{"compound": "monoclinic Tl2LaNpSe4", "space_group": "P2/m", "method": "r2SCAN+rVV10 shifted to the HSE06 gap", "n(589 nm, E ⊥ ab)": 2.84, "na(589 nm)": 3.03, "refractive index along the b axis at 589 nm": 3.39}
{"compound": "Cu2ZrSeS2", "space_group": "C2/m", "method": "r2SCAN shifted to the HSE06 gap", "index of refraction at 5° to the a-axis for a wavelength of 589 nm": 3.55, "refractive index along the b axis at 589 nm": 3.65, "n(589 nm) nearly ⊥ ab": 3.68}
{"compound": "monoclinic CdSbO2I", "space_group": "P21/m", "method": "r2SCAN shifted to the HSE06 gap", "refractive index along the b axis at 589 nm": 2.38, "refractive index at 589 nm nearly normal to the bc plane": 2.42, "principal index of refraction at λ = 589 nm with vibration direction 6° from c": 2.51}
{"compound": "triclinic NbW3(PO4)6", "space_group": "P1", "method": "r2SCAN+U shifted to the HSE06 gap", "n(589 nm) nearly ⊥ ab": 1.77, "n(589 nm) at 52° from the b axis": 1.82, "index of refraction at 22° to the a-axis for a wavelength of 589 nm": 1.86}
{"compound": "Cu2P8Se3I2", "space_group": "Pbcm", "method": "r2SCAN+rVV10 shifted to the HSE06 gap", "na(589 nm)": 2.93, "refractive index along the b axis at 589 nm": 2.83, "refractive index along the c axis at 589 nm": 2.97}
{"compound": "triclinic Li2Ca2P6O18·8H2O", "space_group": "P-1", "method": "r2SCAN shifted to the HSE06 gap", "n(589 nm) at 27° from the b axis": 1.53, "principal index of refraction at λ = 589 nm with vibration direction 26° from c": 1.53, "index of refraction at 43° to the a-axis for a wavelength of 589 nm": 1.54}
{"compound": "Tl3InBr4", "space_group": "I4/mmm", "method": "r2SCAN+rVV10 shifted to the HSE06 gap", "refractive index at 589 nm (E ⊥ c)": 2.49, "refractive index along the c axis at 589 nm": 2.48}
{"compound": "monoclinic Na17Al5O16", "space_group": "Cm", "method": "r2SCAN shifted to the HSE06 gap", "principal index of refraction at λ = 589 nm with vibration direction 14° from c": 1.57, "index of refraction at 44° to the a-axis for a wavelength of 589 nm": 1.58, "refractive index along the b axis at 589 nm": 1.59}